Simulation summary

crystal, method, calculated largest eigenvalue gap in the neighborhood of the Fermi level [eV], calculated energy gap between occupied and unoccupied states [eV], experimental value
reidite (zirconium silicate), LAK, 4.833, 4.833, "ZrSiO4 (body-centred tetragonal, I41/amd): band gap 6.5 eV (approximate)"